First-principles data

Formula  Space group  Theory  Remark  Formation energy per atom [eV atom⁻¹]
AgCu$_2$Sn$_2$  P$\bar{6}$m2, #187  SOGGA  -  0.17
SrMgZn2Si2  P-3m1  DFT (r2SCAN)  -  -0.29
CaMgGe  F$\bar{4}$3m, #216  TPSS  -  -0.52
Nb$_4$V$_2$CN$_5$  P3m1, #156  PET-OMAD-S (machine-learned potential)  -  -1.16
HfSn$_2$C$_3$  P3m1, #156  DFT (PBEsol)  -  0.44
YCoZnAl$_2$  I4mm, #107  DFT (r2SCAN)  -  -0.38
ordered Sc$_{0.25}$In$_{0.25}$Al$_{0.5}$N  R$\bar{3}$m, #166  PET-OMat-S+D3(BJ) (machine-learned potential)  -  -1.11
VMoSi$_4$  C2/m, #12  DFT (r2SCAN)  -  -0.43
KTlGe$_2$Br$_6$  R3, #146  MACE-MPA-0 (machine-learned potential)  -  -1.04
GeCrTe3  R-3  rVV10  -  -0.11
HfReS2Te2  P3m1  RPA@r2SCAN  doubtful: it includes the strain energy of another functional's geometry  -0.58
LiCaAs  P4/nmm, #129  PET-MAD-S 1.6 (machine-learned potential)  -  -0.86
LaGaSe$_2$  P2$_1$/m, #11  DFT-LDA  doubtful: it includes the strain energy of another functional's geometry  -1.38
Li$_2$ZnI$_4$  Cmmm, #65  r2SCAN+D3(BJ)  -  -1.24
half-Heusler NaMgP  -  PET-OMAD-S+D3(BJ) (machine-learned potential)  -  -0.54
AlLaPt  P4/nmm, #129  rVV10  -  -1.00